DFT-r2SCAN predicts that HfAuZn2 (No. 216) (lattice parameters set to HfPdZn2 values) has a λe-ph of 0.656 and an electron mean free path (EMFP) at room temperature of 4.606 nm.